We ran HSE06 on LiNi3O4 [Cmmm] (remark: the magnetic order is undecided) and found that its max. atomic moment is 1.68 μ_B, its magnetization is 0.17 T and its magnetic energy difference ΔE = E_other − E_FM (lowest-energy other order) is -76 meV per magnetic atom.
When RbK2NaRu2O8 [P21/c] is calculated with HSE06, the computed band gap E_g is 2.40 eV.
When ZrMoN2 [P6_3/mmc] is calculated with r2SCAN, the bulk modulus is 289 GPa.
We ran r2SCAN on MnCoGe [P63mc] and found that its volume is 12.8 A^3/atom.
We ran r2SCAN+U+rVV10 on NiRuCl6 [R-3] and found that its formation energy per atom is -0.75 eV per atom.
We ran r2SCAN+rVV10 on Ni2ZrS4 [Cmmm] and found that its volume is 17.2 A^3/atom.
Experimentally, CsSb (P212121) has a band gap of 0.8 eV. When cesium monoantimonide [P2_1/c] is calculated with HSE06, the computed band gap E_g is 1.11 eV.
When Hf3O5(O2) [P2_1/m] is calculated with r2SCAN+rVV10, the formation energy per atom is -3.36 eV per atom.
We ran r2SCAN+U on ordered W0.5Mo0.5O2 [Pmc2_1] and found that its volume is 12.9 A^3/atom.
We ran r2SCAN on Ba2GdRuO5N [I4mm] and found that its formation energy per atom is -2.27 eV per atom.
When W2SiO6 [C2/m] is calculated with r2SCAN, the volume is 13.3 A^3/atom.
When aluminum antimonate [R32] is calculated with diffusion Monte Carlo on cohesion (with LDA's fixed nodes), the diffusion Monte Carlo cohesive energy is 4.95 eV per atom.
When CaAg2WS4 [Pma2] is calculated with r2SCAN, the density is 4.83 g/cm3, the energy above the convex hull of competing phases is 104 meV atom⁻¹ and the cohesive energy of the solid is 4.35 eV per atom.
When NiIn2GaO6 [P-6m2] is calculated with r2SCAN, the volume is 11.3 A^3/atom.
When Hg3Sb2Se3 [R3m] is calculated with r2SCAN+D4, the volume is 29.4 A^3/atom.
When CaMnTiN3 [C2/m] is calculated with r2SCAN, the total magnetic moment per atom is 0.00 μ_B/atom.
We ran r2SCAN+rVV10 on ZrNiP [P-6m2] and found that its density is 6.85 g/cm3, its cohesive energy of the solid is 6.08 eV per atom and its DOS(E_F) is 0.592 per eV per atom.
We ran r2SCAN on CaBi2TeSe3 [R-3m] and found that its density is 6.37 g/cm3, its energy above the convex hull of competing phases is 12 meV atom⁻¹ and its cohesive energy of the solid is 3.28 eV per atom.
When Ni2Bi [I4/mmm] is calculated with r2SCAN+rVV10, the total magnetic moment per atom is 0.00 μ_B/atom.
When LaTa4O12 [Im-3m] is calculated with r2SCAN, the shear modulus G is 116.8 GPa and the Young modulus is 297 GPa.
We ran r2SCAN on RuSbO4 [I41md] and found that its largest altermagnetic band splitting is 0.46 eV, its avg. altermagnetic splitting ΔE_avg is 0.091 eV and its energy by which the lowest altermagnetic ordering is favored over its best non-AM competitor is 1.8 meV per magnetic atom.
We ran r2SCAN+U on NiTiGeO5 [P-1] and found that its formation energy per atom is -2.25 eV per atom.
We ran r2SCAN on SrTiO2(TeO3) [P-1] and found that its density is 4.85 g/cm3, its energy above the convex hull of competing phases is 41 meV atom⁻¹ and its cohesive energy of the solid is 5.41 eV per atom.
When NiPd2Au2 [C2/m] is calculated with r2SCAN, the density is 14.47 g/cm3, the energy above the convex hull of competing phases is 76 meV atom⁻¹, the cohesive energy of the solid is 3.95 eV per atom and the DOS(E_F) is 0.62 per eV per atom.
We ran r2SCAN on Zr5O3 [P-3c1] and found that its total magnetic moment per atom is 0.00 μ_B/atom.
We ran r2SCAN+rVV10 on K2AuBi(310) [Cmcm] and found that its surface formation energy is 0.34 J/m2.
We ran r2SCAN+rVV10 on La2Yb2Te5 [C2/m] and found that its computed band gap E_g is 0.00 eV.
We ran r2SCAN on Ni6Ir [C2/m] and found that its density is 11.55 g/cm3, its energy above the convex hull of competing phases is 1 meV atom⁻¹, its cohesive energy of the solid is 5.01 eV per atom and its DOS(E_F) is 0.97 per eV per atom.
When PrTm4OsTe4 [Cm] is calculated with r2SCAN+rVV10, the density is 8.76 g/cm3 and the DOS(E_F) is 0.254 per eV per atom.
When Mo3Ag2Si5 [P4/nmm] is calculated with r2SCAN, the density is 7.40 g/cm3, the energy above the convex hull of competing phases is 119 meV atom⁻¹, the cohesive energy of the solid is 4.85 eV per atom and the DOS(E_F) is 0.29 per eV per atom.
We ran r2SCAN on TiWSn2 [P4/n] and found that its formation energy per atom is -0.03 eV per atom.
When Li2FeO3 [C2/m] is calculated with r2SCAN+U, the volume is 8.4 A^3/atom.